Calculated properties

TiPtS2Se2 [C2/m, No. 12] by r²SCAN+rVV10 (remark: doubtful: it includes the strain energy of another functional's geometry) -> E_form -0.88 eV/atom